{"compound": "monoclinic MnY₂Si₂", "space_group": "C2/m", "system": "(20-1) face", "method": "r2SCAN meta-GGA", "r2SCAN-calculated hydrogen adsorption energy ΔE_H [eV]": -0.49, "r2SCAN-calculated nitrogen adsorption energy ΔE_N [eV]": -1.47, "E_ads(H) − E_ads(N) (r2SCAN) [eV]": 0.98}
{"compound": "tetragonal niobium arsenide", "space_group": "I4₁md", "system": "(001) face, slab: large", "method": "r2SCAN meta-GGA", "r2SCAN-calculated hydrogen adsorption energy ΔE_H [eV]": -1.201}